DFT results

One CO molecule in phosphosilicate glass with one P to eight Si (modelled as Si32P4O74) (at one cell's bottleneck, centred 2.21 Å from the nearest atom of the undisturbed glass, closest contact O to O 2.53 Å) was studied in transition-state theory on r2SCAN+rVV10 (remark: not checked against measurements; the glass is a bond-switching model; uncertain by an order of magnitude or more; a real film may be far more permeable), where its log₁₀ gas permeability in mol·m/(m²·s·Pa), that cell, dilute limit, 25 °C equals -28.4, its log₁₀ gas permeability in mol·m/(m²·s·Pa), that cell, dilute limit, 200 °C equals -23.6, its log₁₀ gas permeability in mol·m/(m²·s·Pa), that cell, dilute limit, 400 °C equals -21.1 and its log₁₀ gas permeability in mol·m/(m²·s·Pa), that cell, dilute limit, 900 °C equals -18.5. A Ga atom (bonded to 4 O; 2.82 Å from the defect) at an O vacancy holding two H (charge +2; as one H on metal and a hydroxyl; the missing O was bonded to 3 Ga; nearest metals Ga at 1.6 Å, Ga at 2.0 Å, Ga at 2.7 Å, Ga at 3.4 Å and Ga at 3.4 Å) in a-GaZnO (Ga:Zn = 2:1) was studied in LAK on r2SCAN geometries (remark: such values missed their lab check; a learned potential made the glass; includes a lasting rearrangement of the glass; the sign means little, as η is near 1), where its nuclear quadrupole coupling constant C_Q of ⁷¹Ga equals 27.1 MHz. the antipolar Pbca phase of HfO2 with 3.12% of the cations replaced by Y, another 3.12% by Sc and 1.56% of the O atoms removed for charge compensation (fully relaxed, single Hf30YScO63 SQS) was studied in DFT (r2SCAN) (remark: not checked against measurements), where its calculated VBM–CBM gap (counting any defect levels) equals 4.07 eV. Within r2SCAN with semicore states, an O atom (bonded to 1 In and 2 Zn at 1.88 to 2.03 Å) in amorphous InGaZnO4 of low density (5.24 g/cm³) (defect-free, quenched sample 7) (remark: such values missed their lab check; a learned potential made the glass) is found to have a C_Q(¹⁷O) of 5.25 MHz. Within DFT (r2SCAN), the Σ3 [1-10] (22-1)/(001) asymmetric tilt boundary in CsCl-type IrAl is found to have a r_max of interstitial sites (site centre to nearest nucleus) of 2.11 Å. Within ωB97M-V//ωB97X-D3(BJ), the gas-phase dissociation F3NO⁺ (in loosely held pieces) → NF3⁺ + O (remark: not checked against measurements) is found to have a dissociation energy (T = 0 K) of 2.86 eV. Within B2GP-PLYP-D3(BJ)//ωB97X-D3(BJ), the gas-phase ion-pair formation e⁻ + CH2Cl → CHCl⁺ + H⁻ + e⁻ (remark: not checked against measurements) is found to have a reaction threshold energy from thermochemistry at 0 K of 12.88 eV. Within HSE06-D3(BJ)//r2SCAN+rVV10, the reaction Mo(CO)6 → MoC6O6* (in which the surface's Si-N bond parts) on Si3N4 (amorphous, 4.3 F and 4.3 NH per nm² of surface) (1.16 nm² of surface per supercell) (remark: not checked against measurements; its edge-sharing tetrahedra may be unusually reactive; one patch of a glass that a learned potential made; the slab has a lower form) is found to have a ΔE_r for forming the adsorbed products from the non-interacting reactants of -0.56 eV.